DFT results

RuTi3 (space group Immm, orthorhombic), (010) surface plane, t_film = 13.3 Å; r2SCAN+SOC; near-Fermi-level density of states (DOS, window half-width ≈ 0.2 eV): 1.131 states/eV per atom
CsNaSb (space group I4/mmm, tetragonal); optPBE-vdW; near-Fermi-level density of states (DOS, window half-width ≈ 0.2 eV): 0.168 states/eV per atom
Ce2In (space group P63/mmc), (11-20) surface, 5.4 Å film; r²SCAN; near-Fermi-level density of states (DOS, window half-width ≈ 0.2 eV): 1.536 states/eV per atom; largest on-site spin moment: 0.781 μB
LuZn2 (space group Imma), (110) surface, 3.7 Å film; HISS (remark: doubtful); near-Fermi-level density of states (DOS, window half-width ≈ 0.2 eV): 0.687 states/eV per atom
La3Rh2CuIn3 (space group P-62m), (10-10) surface, 13.0 Å film; GGA-PBEsol (remark: doubtful); near-Fermi-level density of states (DOS, window half-width ≈ 0.2 eV): 0.591 states/eV per atom
C3Nb2Zr2 (space group R-3m, rhombohedral), (11-20) surface plane, t_film = 6.4 Å; LDA; near-Fermi-level density of states (DOS, window half-width ≈ 0.2 eV): 0.732 states/eV per atom
Al2CaZn2 (space group P4/nmm, tetragonal), (110) surface plane, t_film = 6.2 Å; r2SCAN+D3(BJ) (remark: doubtful); near-Fermi-level density of states (DOS, window half-width ≈ 0.2 eV): 0.477 states/eV per atom
CaGa4Ti2 (space group I4/mmm, tetragonal), (100) surface plane, t_film = 3.4 Å; r2SCAN+SOC (remark: doubtful); near-Fermi-level density of states (DOS, window half-width ≈ 0.2 eV): 1.050 states/eV per atom
CrTi2 (space group I4/mmm, tetragonal), (101) surface plane, t_film = 8.7 Å; GGA-PBEsol; near-Fermi-level density of states (DOS, window half-width ≈ 0.2 eV): 1.698 states/eV per atom
Ag2Au2Mg3 (space group R-3m, rhombohedral), (0001) surface plane, t_film = 20.1 Å; r2SCAN+SOC (remark: doubtful); near-Fermi-level density of states (DOS, window half-width ≈ 0.2 eV): 0.250 states/eV per atom
BaFe2Si2 (space group I4/mmm, tetragonal), (100) surface plane, t_film = 8.1 Å; LDA; near-Fermi-level density of states (DOS, window half-width ≈ 0.2 eV): 0.936 states/eV per atom; spin polarization near the Fermi level: -40.72 %; largest on-site spin moment: 1.849 μB
ordered Mg0.5Zn0.5Sc (space group P4mm, tetragonal), (110) surface plane, t_film = 4.4 Å; HSEsol; near-Fermi-level density of states (DOS, window half-width ≈ 0.2 eV): 0.711 states/eV per atom